Calculated properties

We ran DD-r2SCAN on a defect pair of a germanium atom occupying an aluminum lattice site and a nitrogen vacancy in wurtzite AlN (M<sub>tot</sub> = 1 μ_B at q = -1, M<sub>tot</sub> = 0 μ_B at q = -2, metastable state at q = -2) (remark: one charge is never the lowest (negative U)) and found that its charge-state transition level (-1/-2) referenced to the VBM is 5.84 eV and its charge-state transition level (-1/-2) under the CBM is 0.81 eV. When Hf on Si's site next to interstitial O in α-quartz SiO2 (P3221) (in its lowest form at each charge) is calculated with DD-r2SCAN (remark: not checked against measurements), the charge-state transition level (-1/-2) referenced to the VBM is 6.02 eV. We ran r2SCAN with HSE06 band edges on a rhenium atom occupying a zirconium lattice site in zircon-type ZrSiO<sub>4</sub> (remark: spin-orbit coupling matters here, and is left out; less sure for a partly filled d or f shell; a charge may not be stable; the carriers may be the host's own; the host's gap may be too narrow) and found that its charge-state transition level (-2/-3) referenced to the VBM is 6.31 eV and its charge-state transition level (-2/-3) under the CBM is 0.13 eV. When F on N's site next to Ge on Ga's site in wurtzite GaN (P63mc) (net spin 1 μB at charge +2 and 0 μB at charge +1) is calculated with HISS (remark: one charge is never the lowest (negative U); the pair isn't bound at some charges; this method missed its lab check), the charge-state transition level (+2/+1) referenced to the VBM is 1.87 eV and the charge-state transition level (+2/+1) under the CBM is 2.19 eV. We ran G0W0 from r2SCAN + r2SCAN relaxation energies on a lead atom occupying a zinc lattice site in orthorhombic ordered Mg<sub>0.5</sub>Zn<sub>0.5</sub>O (Pmc2<sub>1</sub>) (ordered phase of the alloy) (remark: spin-orbit coupling matters here, and is left out; an unsure finite-size correction; the host's gap may be too narrow; not converged with the cell's size; not checked against measurements) and found that its charge-state transition level (+2/+1) referenced to the VBM is 1.69 eV. When a lithium atom occupying a bismuth lattice site in monoclinic BiSbTe<sub>3</sub> (P2/m) (ordered phase of the alloy) is calculated with DD-RSH-CAM + a hydrogenic model with r2SCAN's band mass (remark: an unsure finite-size correction; spin-orbit coupling matters here, and is left out; this method missed its lab check), the charge-state transition level (0/-1) referenced to the VBM is 0.00 eV, the charge-state transition level (0/-1) under the CBM is 0.47 eV, the charge-state transition level (-1/-2) referenced to the VBM is 0.00 eV and the charge-state transition level (-1/-2) under the CBM is 0.47 eV. We ran HSE on interstitial Pt in zinc-blende ZnS (F-43m) (remark: a lower state may be missing; spin-orbit coupling matters here, and is left out; less sure for a partly filled d or f shell; a charge may not be stable; the host's gap may be too narrow; this method missed its lab check) and found that its charge-state transition level (+2/+1) referenced to the VBM is 0.58 eV, its charge-state transition level (+2/+1) under the CBM is 2.79 eV, its charge-state transition level (+1/0) referenced to the VBM is 0.78 eV and its charge-state transition level (+1/0) under the CBM is 2.60 eV. When a potassium atom occupying an arsenic lattice site in monoclinic As<sub>2</sub>Se<sub>3</sub> (C2/m) (4i site, CN = 3 (Se), mean d = 2.47 Å) is calculated with r2SCAN+rVV10 with HSE06 band edges (remark: this method missed its lab check), the charge-state transition level (0/-2) referenced to the VBM is 0.24 eV and the charge-state transition level (0/-2) under the CBM is 0.82 eV. When an aluminum atom occupying a zinc lattice site in tetragonal ordered Mg<sub>0.5</sub>Zn<sub>0.5</sub>Se (P-4m2) (ordered phase of the alloy) is calculated with HSE06 + a hydrogenic model with r2SCAN's band mass (remark: the host's gap may be too narrow; this method missed its lab check), the charge-state transition level (+1/0) referenced to the VBM is 2.90 eV and the charge-state transition level (+1/0) under the CBM is 0.04 eV. When a defect pair of a fluorine atom occupying an oxygen lattice site and a niobium atom occupying a hafnium lattice site in monoclinic HfO<sub>2</sub> (energetically preferred configuration in each charge state) is calculated with DD-r2SCAN (remark: the pair may not be bound; its two charges lie on unlike sites or axes; not checked against measurements), the charge-state transition level (+2/+1) referenced to the VBM is 3.76 eV, the rate of change with pressure of E<sub>T</sub> − E<sub>V</sub> for the (+2/+1) level is 16 meV/GPa and the pressure coefficient of the (+2/+1) transition level relative to the conduction band, as depth below the CBM is -8 meV/GPa. We ran HSE on the palladium interstitial in C-type La<sub>2</sub>O<sub>3</sub> (remark: a lower state may be missing; the guest may have taken a host atom's site; less sure for a partly filled d or f shell; r2SCAN misplaces the host's 4f levels; the host's gap may be too narrow; this method missed its lab check) and found that its charge-state transition level (0/-2) referenced to the VBM is 4.24 eV and its charge-state transition level (0/-2) under the CBM is 0.70 eV. When a bismuth atom occupying a titanium lattice site in anatase TiO<sub>2</sub> (I4<sub>1</sub>/amd) (total spin moment of 1 μB in the 0 charge state and 0 μB in the -1 charge state) is calculated with HISS (remark: one charge is never the lowest (negative U); this method missed its lab check), the charge-state transition level (0/-1) referenced to the VBM is 2.91 eV and the charge-state transition level (0/-1) under the CBM is 1.55 eV. When interstitial Cl in zinc-blende CdTe (F-43m) is calculated with r2SCAN+rVV10 with HSE06 band edges (remark: a lower state may be missing; spin-orbit coupling matters here, and is left out), the charge-state transition level (+1/-1) referenced to the VBM is 0.62 eV and the charge-state transition level (+1/-1) under the CBM is 0.95 eV. We ran HISS on interstitial C in monoclinic ZrO2 (P21/c) (net spin 0 μB at charge +2 and 1 μB at charge +1) (remark: one charge is never the lowest (negative U); this method missed its lab check) and found that its charge-state transition level (+2/+1) referenced to the VBM is 4.28 eV and its charge-state transition level (+2/+1) under the CBM is 1.86 eV. We ran r²SCAN on As on In's site in zinc-blende InP (F-43m) (net spin 1 μB at charge +1 and 0 μB at charge 0) (remark: this method missed its lab check) and found that its charge-state transition level (+1/0) referenced to the VBM is 0.64 eV and its charge-state transition level (+1/0) under the CBM is 0.39 eV. When amorphous Nb<sub>2</sub>O<sub>5</sub> with one added Co atom (lowest-energy site per supercell, averaged over supercells) is calculated with r2SCAN+rVV10 on r2SCAN geometries (remark: not checked against measurements; a learned potential made the glass; charge or spin leaves the guest in some cells; an electronic state is unsure), the charge-state transition level (+1/0) referenced to the VBM is 2.91 eV.